{"compound": "Cs₂RbI₃", "space_group": "I4/mmm, #139", "system": "neutral vacant Cs site, supercell size: 30 atoms", "method": "DFT-PBEsol", "mean outward displacement of first-shell atoms from the defect site [Å]": 0.181, "maximum displacement of a host atom from its unrelaxed position [Å]": 0.243}
{"compound": "PaBr₄", "space_group": "I4₁/amd, #141", "system": "neutral vacant Pa site, supercell size: 30 atoms", "method": "DFT-PBEsol", "mean outward displacement of first-shell atoms from the defect site [Å]": 0.227, "maximum displacement of a host atom from its unrelaxed position [Å]": 0.738}
{"compound": "In4TeSe2S", "system": "sheet", "method": "DFT-r2SCAN", "mean distance to the closest neighbouring atom [Å]": 2.634, "z_max − z_min of the atomic positions [Å]": 5.567, "lattice parameter along the a axis [Å]": 4.078, "cell parameter along the b axis [Å]": 7.024, "avg. distance from Se to its 3 NNs [Å]": 2.659, "avg. distance from Te to its 3 NNs [Å]": 2.823}
{"compound": "MoP₂", "space_group": "C2/m, #12", "method": "PET-OMAD-S (machine-learned potential)", "cell volume per atom [A^3/atom]": 14.3}